When the barium calcium titanium oxide BaCa3Ti4O12 [I4mm] is calculated with r²SCAN+rVV10, the density is 4.46 g/cm³, the energy above competing phases is 50 meV/atom and the cohesive energy is 6.59 eV/atom.

When a (021) slab of Ca2Au3Ga5 intermetallic [Ibam] is calculated with DFT-r2SCAN, the surface energy is 0.9 J/m2.

When a (101) slab of sodium chromium oxide Na2Cr2O7 [P-1] (no spin) is calculated with DFT-r2SCAN, the surface energy is 0.2 J/m2.

When the indium gallium telluride InGaTe3 [Cc] is calculated with DFT-HSE06, the formation energy is -0.4 eV/atom.